Computed values

monoclinic La4C4SO3 (Cm) by r2SCAN → average nearest-neighbor distance around O (CN = 4) 2.455 Å, average nearest-neighbor distance around S (CN = 4) 2.758 Å
monoclinic Pb2La2SO3Cl2 (Pm) by HSE06 → average nearest-neighbor distance around O (CN = 4) 2.450 Å, average nearest-neighbor distance around S (CN = 4) 2.809 Å